r²SCAN+rVV10 run on CdClF (P4/nmm) finished: density-of-states mass of the electrons = 0.27 mₑ, density-of-states mass of the holes = 5.37 mₑ, electrons' least distance to the next band, among the states near their edge = 1.58 eV, electron mass in the lightest direction = 0.26 mₑ, electron mass in the heaviest direction = 0.33 mₑ, distance from the electrons' edge to the other spin's = 0.00 eV
r²SCAN, without spin-orbit coupling, at 300 K run on MgSn2O5 (Cmcm, #63) finished: density-of-states mass of the electrons = 0.30 mₑ, density-of-states mass of the holes = 5.58 mₑ
a calculation of effective masses (r²SCAN on HSE06's structure, without spin-orbit coupling) run on CsNbOBr4 (C2, #5) finished: density-of-states mass of the electrons = 4.79 mₑ, density-of-states mass of the holes = 6.26 mₑ, mean hole mass = 4.94 mₑ, electrons' least distance to the next band, among the states near their edge = 1.03 eV, electron mass in the lightest direction = 2.20 mₑ, electron mass in the heaviest direction = 11.61 mₑ
a calculation of effective masses (r²SCAN on HSE06's structure, without spin-orbit coupling) run on NbSiO4 (Pmmn, #59) finished: density-of-states mass of the electrons = 1.66 mₑ, density-of-states mass of the holes = 5.81 mₑ, mean hole mass = 2.08 mₑ, electrons' least distance to the next band, among the states near their edge = 0.33 eV, electron mass in the lightest direction = 1.17 mₑ, electron mass in the heaviest direction = 2.18 mₑ